According to HISS, In3AlN3As (P3m1) has a calculated band-gap energy of 0.00 eV.